First-principles data

MGGAC gives Ge2MnTe4 in No. 12 an electronic density of states near the Fermi level (within about 0.4 eV) of 0.350 states/eV per atom, a spin polarisation near the Fermi level of 7.59 % and a maximum local spin moment of 4.134 μB.

vdW-DF-cx gives Mo2SrGe2C in No. 123 an electronic density of states near the Fermi level (within about 0.4 eV) of 0.501 states/eV per atom.

SCAN+rVV10 gives ZrSc4Mg in No. 123 an electronic density of states near the Fermi level (within about 0.4 eV) of 1.382 states/eV per atom.

DFT-LDA predicts that ScMnFe4 in F-43m has an electronic density of states near the Fermi level (within about 0.4 eV) of 1.251 states/eV per atom, a spin polarisation near the Fermi level of 14.93 % and a maximum local spin moment of 3.312 μB.

BLYP gives Rh2BaGeAs in No. 42 an electronic density of states near the Fermi level (within about 0.4 eV) of 0.521 states/eV per atom.

mBEEF predicts that SnGaZn2Au4La2 in No. 21 has an electronic density of states near the Fermi level (within about 0.4 eV) of 0.524 states/eV per atom.

DFT (PBEsol) gives MgMnAu3Sn in R3m (remark: not the ground state) an electronic density of states near the Fermi level (within about 0.4 eV) of 0.537 states/eV per atom, a spin polarisation near the Fermi level of -37.08 %, a highest Gamma-point phonon wavenumber of the calculated cell of 254.4 1/cm and a maximum local spin moment of 3.943 μB.

N12 predicts that ZrHf5O6 in No. 174 (shear strain of +1.5% between the [1-100] and [0001] directions) has an electronic density of states near the Fermi level (within about 0.4 eV) of 0.056 states/eV per atom, an E(ε) − E(0) of 1.272 meV/atom and a τ of 2.241 GPa.

r2SCAN meta-GGA predicts that FeRuSrGe2 in No. 22 has an electronic density of states near the Fermi level (within about 0.4 eV) of 0.457 states/eV per atom, a spin polarisation near the Fermi level of -14.96 % and a maximum local spin moment of 2.661 μB.

DFT (PBEsol) predicts that ZrTaAg in P4/nmm has an electronic density of states near the Fermi level (within about 0.4 eV) of 0.833 states/eV per atom.

r2SCAN meta-GGA predicts that Zn2PdNiRh2Ca4 in No. 8 has an electronic density of states near the Fermi level (within about 0.4 eV) of 0.437 states/eV per atom, a highest Gamma-point phonon wavenumber of the calculated cell of 233.5 1/cm and a mixing energy relative to Ca2RhPdZn and Ca2RhNiZn in the Imm2 structure of 3.903 meV/atom.

r2SCAN meta-GGA gives MoNbS2Se2 in Amm2 an electronic density of states near the Fermi level (within about 0.4 eV) of 0.466 states/eV per atom.